Simulation summary

We ran HSE06 ΔSCF on r²SCAN geometries on an O atom (of a hydroxyl; neighbours Zn at 1.96 Å (which has 4 O), Zn at 1.96 Å (4 O), Zn at 2.19 Å (5 O); H at 0.978 Å; 0.98 Å from the defect) at interstitial H (charge +1; as a hydroxyl; nearest metals Zn at 2.4 Å, Zn at 2.5 Å, Zn at 2.5 Å, In at 2.6 Å and In at 3.0 Å) in a-In–Ga–Zn–O with cation ratio In:Ga:Zn = 2:1:2 (remark: a learned potential made the glass; includes a lasting rearrangement of the glass; without the cell's charged background, about 0.2 eV higher per unit of positive charge) and found that its ΔBE(O 1s) relative to the O mean in the defect-free film is 1.42 eV.
When the reaction Co(acac)2* → Co(CH3C(O)CHC(CH2)O)(acac)* + H* on Co/Si-terminated CoSi(100) precovered with 6.4 Cl per nm² (1.56 nm² cell, acac: acetylacetonate) is calculated with optB88-vdW//rev-vdW-DF2 (remark: the same calculation in rev-vdW-DF2 missed its lab check on clean surfaces' barriers), the energy barrier for the surface reaction from the adsorbed initial state is 1.69 eV.
When ZrO2:Sc (12.5 cat%) in the monoclinic P21/c phase with compensating V_O on 3.12% of sites (clamped to the polar phase's (001) plane at +2% biaxial strain, in its own lowest orientation, one quasi-random Zr28Sc4O62 cell) is calculated with r²SCAN+rVV10, the volumetric mass density is 5.512 g/cm³ and the effective polar phonon wavenumber is 350 cm-1.
We ran PBE0-D3(BJ) on r²SCAN+rVV10 geometries on the reaction Ti-O + HCl → Ti-Cl + H-O of one molecule with one Ti-O bond in a-TiO2 (lowest found in a search over such bonds) (remark: barely checked against measurements; a learned potential made the glass; probably about 0.2 eV too low, to judge by coupled cluster on molecules; the search is unsure in glasses with a metal; the molecule may have easier ways to react; the attacked bond doesn't fully break) and found that its E(TS) − E(free molecule) − E(empty glass) is 0.30 eV.
We ran HISS on a nearest-neighbor N_O–N_O pair in m-HfO2 (on the O site with 4 Hf neighbours at a mean 2.20 Å and the O site with 4 Hf neighbours at a mean 2.20 Å, net spin 0 μB at charge 0 and 1 μB at charge -1, in a metastable form at charge 0) (remark: one charge is never the lowest (negative U); this method missed its lab check) and found that its ε(0/−1) − E_v is 3.35 eV and its E_c − ε(0/−1) is 3.22 eV.
When the Na_Zr defect in C1 Zr1 in Fm-3m, No. 225 is calculated with optB86b-vdW on r²SCAN geometries (remark: not checked against measurements), the Na impurity formation energy, referenced to bulk Na and bulk Zr is 7.07 eV.
We ran DFT (PBEsol) on Mo-site Sn at an edge dislocation with b ∥ ⟨100⟩ in Mo in Im-3m, No. 229 (Burgers vector ⟨100⟩, line along ⟨011⟩, glide plane (011), one defect per 8.9 Å of line) and found that its shortest bond length of Sn at the dislocation core is 2.91 angstrom, its Loewdin partial charge of the tin atom at the dislocation core is -0.47 e, its distance from the dislocation core center to the most stable site is 3.1 angstrom and its excess Voronoi volume of its most stable site in the clean dislocation core is 18.1 %.
We ran RPBE on rescaled r²SCAN geometries on a self-supporting film (orientation (100), thickness 3.06 nm) of Ru1 Si1 in Pm-3m, No. 221 (21 atomic layers, both faces Si-terminated, 300 K, current along [010]) (remark: not checked against measurements) and found that its Sharvin conductance per unit width is 19.7 G₀/nm, its G_ballistic/A is 0.494 ×10¹⁵ S/m², its area-normalized ballistic conductance relative to bulk is 1.11 and its conductivity relative to bulk at the same constant relaxation time is 0.687.
We ran r2SCAN meta-GGA on an O atom (bonded to 3 In and 1 Ga at 1.94 to 2.31 Å) in amorphous In-Ga mixed oxide with a molar In-to-Ga ratio of 2:1 (defect-free, quenched sample 8) (remark: such values missed their lab check; a learned potential made the glass) and found that its C_Q(¹⁷O) is 2.76 MHz and its EFG asymmetry parameter η is 0.41.
When an O atom (neighbours Zn at 1.94 Å (which has 4 O), In at 2.17 Å (5 O), In at 2.28 Å (5 O), In at 2.33 Å (5 O)) in amorphous In-Zn mixed oxide with a molar In-to-Zn ratio of 2:1 (defect-free, quenched sample 3, 1 eV broadening, energy scale calibrated to ZnO's measured peak) is calculated with r²SCAN with half a core hole (remark: not checked against measurements; a learned potential made the glass), the absolute height of the 1st of 4 peaks in the oxygen K-edge absorption spectrum is 0.99 Mb, the O K-edge XANES peak height (absolute cross section, 2nd of 4 peaks) is 0.97 Mb, the O K-edge XANES intensity at the top of peak 3 of 4 (as a cross section) is 0.72 Mb and the σ_abs at the 4th of 4 O K-edge maxima is 0.70 Mb.
When the reaction ZrCp2Cl2* + AlI3* → ZrCp2Cl* + AlClI3* on Al-terminated D023-ZrAl3(110) is calculated with harmonic transition-state theory on RPBE//rev-vdW-DF2 (remark: a lower minimum lies just before the saddle; only an estimate, as no saddle converged; further bonds break past the saddle), the log10 of the forward rate constant in s⁻¹ at 200 °C, per site at unit coverages is 5.1, the log10 of the forward rate constant in s⁻¹ at 300 °C, per site at unit coverages is 6.4 and the log10 of the forward rate constant in s⁻¹ at 400 °C, per site at unit coverages is 7.3.
When the band of the bend of OH bonded to Si (mixed with the bend of OH bonded to Ru and Si; the higher in wavenumber of 2 such; one mode per cell) at the reacting site after the step O-Ru(C5H5)* + H2O → O-Ru(OH)* + CpH (earlier: RuCp2 binds at O-H and loses Cp as CpH) on (101) surface of α-cristobalite SiO2 with 4.9 Q³ silanols/nm² (1.6 nm² cell) is calculated with DFT (PBEsol) (remark: not checked against measurements; the product may have lower forms), the IR intensity per cell with the field normal to the surface is 85 km/mol.
We ran RPBE on rescaled PBEsol geometries on the Co solute atom at the (0001) surface of Ru in P63/mmc, No. 194 (unreconstructed, with the B step (close-packed, with a triangular microfacet), on the vicinal (01-19) surface with terraces 10.5 Å wide on average, between A and B steps in turn, one Co per 8.1 Å of step, relative to Co in place of a top-layer Ru atom in the terrace's middle) (remark: not checked against measurements) and found that its site energy of the solute embedded in the step edge in place of one ruthenium atom is -0.12 eV, its relative energy of the solute on a first-layer Ru lattice site at the base of the step is 0.21 eV, its site energy E_site as an adatom attached to the step edge (bulk reference for the extra host Ru atom) is 0.23 eV and its site energy as a terrace adatom (extra Ru atom referenced to the bulk) is 0.82 eV.
When an O atom (bonded to 1 In, 1 Ga and 1 Zn; 3.25 Å from the defect) at an O vacancy (charge 0; the missing O was bonded to 3 In and 1 Ga; nearest metals In at 1.9 Å, In at 2.1 Å, In at 2.3 Å, Ga at 2.9 Å and Zn at 3.3 Å) in a-In–Ga–Zn–O with cation ratio In:Ga:Zn = 3:1:2 is calculated with r2SCAN meta-GGA (remark: not checked against measurements; a learned potential made the glass; with the core hole its sign may differ), the O 1s XPS binding energy shift (initial-state approximation) referenced to the mean of all O sites in the defect-free film is -0.41 eV and the initial-state O 1s core-level shift (CLS) from the same atom's binding energy in the pristine structure is 0.08 eV.
We ran transition-state theory on rev-vdW-DF2//r²SCAN+rVV10 on the reaction C5H5* → C5H4* + H* (ligand's decomposition on a metal; following CpH → C5H5* + H) on bare Cu(111) (0.88 nm² cell) and found that its log10 of k in 1/s for the activated step at a temperature of 100 °C is -9.9, its log10 of k in 1/s for the activated step at a temperature of 200 °C is -5.1, its log10 of k in 1/s for the activated step at a temperature of 300 °C is -1.9 and its log10 of k in 1/s for the activated step at a temperature of 400 °C is 0.4.
We ran rev-vdW-DF2//r²SCAN+rVV10 on the removal of one surface atom as SiS(g) on TiSi2(C54)(001), rearranged from the bare surface, at 0.6 adsorbed S per nm² (1.57 nm² cell) (remark: not checked against measurements; a rebuilt layer, which a real surface needn't reach; an upper bound) and found that its ΔE_rem (minimum over sites found, any ligands supplied by the surface) is 4.23 eV.
We ran r²SCAN+rVV10 on an N atom (bonded to 2 C and Zr; one of 2 alike) of intact adsorbed Zr(NMe2)4 on bare Ge(100) in the p(2×2) buckled-dimer reconstruction (coverage 0.78 per nm²) and found that its length of the N–C bond is 1.45 angstrom, its length of the N–Zr bond is 2.05 angstrom and its height relative to the topmost heavy atom of the surface before adsorption is 3.4 angstrom.
We ran optB88-vdW//rev-vdW-DF2 on CH3CO adsorbed on the Ir (100) facet (remark: the same calculation in rev-vdW-DF2 missed its lab check) and found that its formation energy taking CH4(g), H2O(g) and H2(g) as reference states is 1.00 eV.
We ran transition-state theory on ωB97M-V//r²SCAN+rVV10 on the reaction Al(CH3)2* → AlCH3* + CH3* (decomposition of an adsorbed fragment; the group's CH3 moves to a surface In atom that is bonded to its site, and its Al atom bonds to a surface As atom that is two bonds from its site) at two bonded surface atoms (In-CH3 and As-Al(CH3)2) on InAs (110) surface, otherwise clean (1.57 nm² cell) (remark: r2SCAN+rVV10 missed its lab check on barriers; the surface rearranged as it relaxed; this method's largest rise lies between other states) and found that its log k (base 10, s⁻¹) relative to the beginning of the reaction pathway, T = 400 °C is 6.1, its log k (base 10, s⁻¹) relative to the beginning of the reaction pathway, T = 550 °C is 7.3 and its log k (base 10, s⁻¹) relative to the beginning of the reaction pathway, T = 700 °C is 8.1.
We ran r²SCAN+rVV10 on a surface Ge atom (bonded to H and 2 Ge, and to F of the adsorbate; 1.4 Å below the adsorbate-free surface's top heavy atom) beside reacted XeF2 (split into Xe (with no bond to the surface), F (on Ge) and F (on Si)) on Si0.5Ge0.5(100), with OH on each dimer's Si and H on its Ge, on alternate sides of the row (coverage 0.82 per nm²) (remark: one random arrangement of the alloy; other products may be lower) and found that its length of the Ge–H bond is 1.53 angstrom, its d_Ge-Ge is 2.44 angstrom and its Ge(surface)-F(adsorbate) bond distance is 1.80 angstrom.
We ran HISS on an O vacancy near the SiO2/Si0.75Ge0.25(110) interface, with Si0.75Ge0.25 strained to Si (2.4 Å into the amorphous SiO2 from interface 1, at a site bonded to 2 Si) (remark: one site in one model; shallow levels aren't counted) and found that its sole stable charge state within the Si0.75Ge0.25 band gap is 0.00 e.
We ran RPBE//rev-vdW-DF2 on the reaction Al(N(CH3)2)Cl* → Al(N(CH3)2)* + Cl* on Al/Cu-terminated θ-CuAl2(101) and found that its energy barrier for the surface reaction from the adsorbed initial state is 0.86 eV.
We ran binary-encounter-Bethe (BEB) theory on G0W0 levels//ωB97X-D3(BJ) on gaseous PbH3 (name: lead trihydride) (remark: not checked against measurements; too low, as an outer core shell is left out) and found that its total electron impact ionisation cross-section at 10 eV is 0.282 Å², its total electron impact ionisation cross-section at 12 eV is 0.777 Å², its total electron impact ionisation cross-section at 15 eV is 2.04 Å², its total electron impact ionisation cross-section at 20 eV is 3.66 Å², its total electron impact ionisation cross-section at 30 eV is 5.43 Å² and its total electron impact ionisation cross-section at 50 eV is 6.16 Å².
We ran a collision-limit estimate on CCSD(T)//PBE0-D3(BJ) on the gas-phase reaction TaCpCl4 → TaCpCl3 + Cl (remark: not checked against measurements) and found that its log10 of the upper limit to the high-pressure-limit rate constant (s⁻¹) at 200 °C is -18.3, its log10 of the upper limit to the high-pressure-limit rate constant (s⁻¹) at 300 °C is -12.1 and its log10 of the upper limit to the high-pressure-limit rate constant (s⁻¹) at 400 °C is -7.8.